amorphous InGaZnO4 of low density (4.75 g/cm³), O atom (bonded to 2 In and 1 Ga at 1.86 to 2.14 Å), defect-free, quenched sample 1 by HSE06 on r²SCAN geometries (remark: such values missed their lab check; a learned potential made the glass) => quadrupole coupling C_Q of ¹⁷O 5.29 MHz